{"compound": "LaRh5Sb2", "space_group": "#71", "method": "DFT (r2SCAN)", "imaginary part of the interband dielectric function at 0.5 eV": 65, "imaginary part of the interband dielectric function at 0.75 eV": 38, "imaginary part of the interband dielectric function at 1 eV": 34, "imaginary part of the interband dielectric function at 1.25 eV": 38, "imaginary part of the interband dielectric function at 1.5 eV": 32, "imaginary part of the interband dielectric function at 2 eV": 25}
{"compound": "CaTi8S16", "space_group": "#164", "method": "r²SCAN+rVV10", "imaginary part of the interband dielectric function at 3 eV": 3.9, "imaginary part of the interband dielectric function at 5 eV": 9.2}
{"compound": "InMo3Se3", "space_group": "P63/m", "method": "DFT (r2SCAN)", "imaginary part of the interband dielectric function at 3 eV": 16, "imaginary part of the interband dielectric function at 5 eV": 15}
{"compound": "Nb12PdGa3", "space_group": "#47", "method": "DFT (r2SCAN)", "imaginary part of the interband dielectric function at 0.5 eV": 153, "imaginary part of the interband dielectric function at 0.75 eV": 74, "imaginary part of the interband dielectric function at 1 eV": 47, "imaginary part of the interband dielectric function at 1.25 eV": 41, "imaginary part of the interband dielectric function at 1.5 eV": 36, "imaginary part of the interband dielectric function at 2 eV": 30}
{"compound": "Y3IrGa5", "space_group": "#189", "method": "DFT (r2SCAN)", "imaginary part of the interband dielectric function at 0.5 eV": 47, "imaginary part of the interband dielectric function at 0.75 eV": 25, "imaginary part of the interband dielectric function at 1 eV": 23, "imaginary part of the interband dielectric function at 1.25 eV": 22, "imaginary part of the interband dielectric function at 1.5 eV": 16, "imaginary part of the interband dielectric function at 2 eV": 20}
{"compound": "Mg2Ni", "space_group": "#70", "method": "DFT (r2SCAN)", "imaginary part of the interband dielectric function at 0.5 eV": 86, "imaginary part of the interband dielectric function at 0.75 eV": 31, "imaginary part of the interband dielectric function at 1 eV": 25, "imaginary part of the interband dielectric function at 1.25 eV": 22, "imaginary part of the interband dielectric function at 1.5 eV": 17, "imaginary part of the interband dielectric function at 2 eV": 17}
{"compound": "Li3Sc2HfS6", "space_group": "#12", "method": "DFT (r2SCAN)", "imaginary part of the interband dielectric function at 3 eV": 1.1, "imaginary part of the interband dielectric function at 5 eV": 5.4}
{"compound": "CuZnSn2As4", "space_group": "#82", "method": "r²SCAN+rVV10", "imaginary part of the interband dielectric function at 0.5 eV": 1.9, "imaginary part of the interband dielectric function at 0.75 eV": 6.4, "imaginary part of the interband dielectric function at 1 eV": 11, "imaginary part of the interband dielectric function at 1.25 eV": 5.6, "imaginary part of the interband dielectric function at 1.5 eV": 3.7, "imaginary part of the interband dielectric function at 2 eV": 9.0}
{"compound": "BaPt3Ga2", "space_group": "#191", "method": "DFT (r2SCAN)", "imaginary part of the interband dielectric function at 3 eV": 5.6, "imaginary part of the interband dielectric function at 5 eV": 6.2}
{"compound": "Ti3Ni4Ga", "space_group": "#123", "method": "DFT (r2SCAN)", "imaginary part of the interband dielectric function at 0.5 eV": 82, "imaginary part of the interband dielectric function at 0.75 eV": 40, "imaginary part of the interband dielectric function at 1 eV": 27, "imaginary part of the interband dielectric function at 1.25 eV": 15, "imaginary part of the interband dielectric function at 1.5 eV": 12, "imaginary part of the interband dielectric function at 2 eV": 15}
{"compound": "TaVRh2", "space_group": "P4/mmm", "method": "DFT (r2SCAN)", "imaginary part of the interband dielectric function at 0.5 eV": 74, "imaginary part of the interband dielectric function at 0.75 eV": 44, "imaginary part of the interband dielectric function at 1 eV": 35, "imaginary part of the interband dielectric function at 1.25 eV": 37, "imaginary part of the interband dielectric function at 1.5 eV": 34, "imaginary part of the interband dielectric function at 2 eV": 27}
{"compound": "ScCo3Si2", "space_group": "#191", "method": "DFT (r2SCAN)", "imaginary part of the interband dielectric function at 0.5 eV": 84, "imaginary part of the interband dielectric function at 0.75 eV": 35, "imaginary part of the interband dielectric function at 1 eV": 28, "imaginary part of the interband dielectric function at 1.25 eV": 21, "imaginary part of the interband dielectric function at 1.5 eV": 24, "imaginary part of the interband dielectric function at 2 eV": 12}
{"compound": "La2RuIn", "space_group": "#63", "method": "DFT (r2SCAN)", "imaginary part of the interband dielectric function at 0.5 eV": 48, "imaginary part of the interband dielectric function at 0.75 eV": 32, "imaginary part of the interband dielectric function at 1 eV": 25, "imaginary part of the interband dielectric function at 1.25 eV": 23, "imaginary part of the interband dielectric function at 1.5 eV": 24, "imaginary part of the interband dielectric function at 2 eV": 21}
{"compound": "Hf6AuGa", "space_group": "#200", "method": "DFT (r2SCAN)", "imaginary part of the interband dielectric function at 0.5 eV": 62, "imaginary part of the interband dielectric function at 0.75 eV": 66, "imaginary part of the interband dielectric function at 1 eV": 51, "imaginary part of the interband dielectric function at 1.25 eV": 39, "imaginary part of the interband dielectric function at 1.5 eV": 39, "imaginary part of the interband dielectric function at 2 eV": 29}
{"compound": "Nb14MoSn", "space_group": "P4/mmm", "method": "DFT (r2SCAN)", "imaginary part of the interband dielectric function at 3 eV": 19, "imaginary part of the interband dielectric function at 5 eV": 16}
{"compound": "L12 YPd3", "space_group": "#221", "method": "DFT (r2SCAN)", "imaginary part of the interband dielectric function at 0.5 eV": 0.44, "imaginary part of the interband dielectric function at 0.75 eV": 0.60, "imaginary part of the interband dielectric function at 1 eV": 1.5, "imaginary part of the interband dielectric function at 1.25 eV": 15, "imaginary part of the interband dielectric function at 1.5 eV": 7.7, "imaginary part of the interband dielectric function at 2 eV": 12}
{"compound": "Ti4N3S", "space_group": "P63/mmc", "method": "DFT (r2SCAN)", "imaginary part of the interband dielectric function at 3 eV": 4.9, "imaginary part of the interband dielectric function at 5 eV": 8.3}
{"compound": "MnFe3", "space_group": "P-6m2", "method": "DFT (r2SCAN)", "imaginary part of the interband dielectric function at 3 eV": 15, "imaginary part of the interband dielectric function at 5 eV": 5.8}
{"compound": "Zr3C2Bi", "space_group": "#194", "method": "DFT (r2SCAN)", "imaginary part of the interband dielectric function at 0.5 eV": 60, "imaginary part of the interband dielectric function at 0.75 eV": 36, "imaginary part of the interband dielectric function at 1 eV": 25, "imaginary part of the interband dielectric function at 1.25 eV": 24, "imaginary part of the interband dielectric function at 1.5 eV": 24, "imaginary part of the interband dielectric function at 2 eV": 14}
{"compound": "Gd2Co2Br", "space_group": "#187", "method": "DFT (r2SCAN)", "imaginary part of the interband dielectric function at 3 eV": 12, "imaginary part of the interband dielectric function at 5 eV": 4.8}
{"compound": "YSc2Se3", "space_group": "#71", "method": "DFT (r2SCAN)", "imaginary part of the interband dielectric function at 3 eV": 1.2, "imaginary part of the interband dielectric function at 5 eV": 7.2}
{"compound": "VNi4Zn3", "space_group": "#123", "method": "DFT (r2SCAN)", "imaginary part of the interband dielectric function at 0.5 eV": 56, "imaginary part of the interband dielectric function at 0.75 eV": 60, "imaginary part of the interband dielectric function at 1 eV": 41, "imaginary part of the interband dielectric function at 1.25 eV": 31, "imaginary part of the interband dielectric function at 1.5 eV": 28, "imaginary part of the interband dielectric function at 2 eV": 19}
{"compound": "Ni3In2Sn", "space_group": "#191", "method": "DFT (r2SCAN)", "imaginary part of the interband dielectric function at 3 eV": 11, "imaginary part of the interband dielectric function at 5 eV": 7.1}
{"compound": "Ag4Se", "space_group": "#87", "method": "DFT (r2SCAN)", "imaginary part of the interband dielectric function at 3 eV": 12, "imaginary part of the interband dielectric function at 5 eV": 5.9}